First-principles data

When the (11-20) facet of Hf$_{4}$C$_{3}$N in No. 166 (4.9 Å film) is calculated with GGA-PBE (remark: doubtful: it includes the strain energy of another functional's geometry), the surface energy σ is 3.69 J/m².

When the (100) facet of tetragonal ZrO$_{2}$ (9.0 Å film) is calculated with r²SCAN, the electron affinity χ is 1.85 eV. In experiments on ZrO2 (phase not stated), the electron affinity is 2.5 eV.

We ran PW91 on In4Al2P3Sb3 in Cm (remark: doubtful: it includes the strain energy of another functional's geometry) and found that its enthalpy of formation is -0.19 eV/atom.

When the (100) facet of MgCdHg$_{3}$S$_{5}$ in No. 44 (6.2 Å film) is calculated with r²SCAN, the surface energy σ is 0.40 J/m².

We ran r²SCAN on the (11-20) facet of HfTaC$_{2}$ in No. 166 (9.6 Å film) and found that its work function Φ is 3.67 eV.

We ran GGA-PBE on La4N3H2F in P2/m (remark: doubtful: it includes the strain energy of another functional's geometry) and found that its mixing energy relative to La$_{4}$N$_{3}$F$_{3}$ and La$_{4}$N$_{3}$H$_{3}$ in the P2/m structure is -2.672 meV/atom.

When Cd$_{3}$F$_{2}$Cl$_{4}$ in No. 139 is calculated with GGA-PBE, the atomic volume is 28.4 A^3/atom.

When Ta$_{2}$Nb$_{2}$AsP$_{3}$ in No. 25 is calculated with GGA-PBEsol, the enthalpy of formation is -0.96 eV/atom.

When HfTiIr$_{2}$Si$_{4}$ in No. 6 (under +2% of biaxial strain in the (001) plane (on the ordered crystal's own axes)) is calculated with GGA-PBEsol, the density of states within about 0.4 eV of the Fermi energy is 0.529 states/eV per atom.

When the (001) facet of cubic V$_{4}$GaS$_{8}$ (9.8 Å film) is calculated with GGA-PBE, the magnetization M is 0.38 Bohr magnetons per atom.

When the (11-20) surface of BeZn2SSe2 in P3m1 (7.6 Å film) is calculated with HSE06, the theoretical band gap E$_{g}$ is 3.59 eV.

We ran GGA-PBE on the (001) facet of α-cristobalite GeO$_{2}$ in No. 92 (7.3 Å film) and found that its electron affinity χ is 6.10 eV.

We ran r2SCAN+rVV10 on an isolated sheet of beta-ZrNCl (2 layers) and found that its cleavage energy E$_{cl}$ is 0.25 J/m².

We ran GGA-PBEsol on the (0001) surface of BaPb3 in R-3m (5.7 Å film) and found that its work function Φ is 2.71 eV.

When neutral interstitial O in rutile RuO$_{2}$ (24-atom cell) is calculated with GGA-PBEsol, the maximum displacement of a host atom from its unrelaxed position is 0.683 angstrom.

We ran HSE06@PBE on the (0001) facet of beta-Si$_{3}$N$_{4}$ in No. 176 (7.3 Å film) and found that its theoretical minimum direct band gap is 3.262 eV. Experiment gives bulk Si3N4 (γ, spinel, Fd-3m) a band gap of 5.05 eV.